First-principles data

At the HSE level, La_Hf-Cu_i in monoclinic hafnium oxide (charge +1, spin 1/2, about C1 symmetry, nucleus: La with 7 O at 2.23 to 2.46 Å, part of the defect, 3.07 Å from the atom with the most spin) (remark: hardly checked against measurements for such a metal; the isotropic part lacks core polarization) shows a lanthanum-139 principal hyperfine constant closest to zero of -3.60 MHz, an intermediate-magnitude principal value of the ¹³⁹La hyperfine tensor of -4.94 MHz and a principal ¹³⁹La hyperfine coupling of largest magnitude of -5.25 MHz. According to HSE, Sn on La's site in hexagonal La2O3 [P-3m1] (charge -2, spin 1/2, about C1 symmetry, nucleus: La with 7 O at 2.34 to 3.05 Å, 3.67 Å from the atom with the most spin) (remark: this charge is never the stable one; the isotropic part lacks core polarization) has a lanthanum-139 principal hyperfine constant closest to zero of 18.1 MHz, an intermediate-magnitude principal value of the ¹³⁹La hyperfine tensor of 19.8 MHz and a principal ¹³⁹La hyperfine coupling of largest magnitude of 32.9 MHz. At the HSE level, La_Zr-Va_O in zircon (ZrSiO4) (charge -2, spin 1/2, about Cs symmetry, nucleus: La with 7 O at 2.33 to 2.60 Å, part of the defect, 3.49 Å from the atom with the most spin) (remark: hardly checked against measurements for such a metal; the isotropic part lacks core polarization) shows a lanthanum-139 principal hyperfine constant closest to zero of -23.2 MHz, an intermediate-magnitude principal value of the ¹³⁹La hyperfine tensor of -29.8 MHz and a principal ¹³⁹La hyperfine coupling of largest magnitude of -42.9 MHz. At the HSE level, La_Hf-Va_O in HZO [Pc] (polar orthorhombic phase, Hf and Zr in alternate (001) planes, charge +2, spin 1/2, on the O site with 2 Hf and 1 Zr at a mean 2.11 Å, about C1 symmetry, nucleus: La with 8 O at 2.28 to 3.24 Å, part of the defect, 4.7 Å from the atom with the most spin) (remark: the defect's images may have set the spin's place; the isotropic part lacks core polarization) shows a lanthanum-139 principal hyperfine constant closest to zero of 14.9 MHz, an intermediate-magnitude principal value of the ¹³⁹La hyperfine tensor of 14.9 MHz and a principal ¹³⁹La hyperfine coupling of largest magnitude of 67.3 MHz.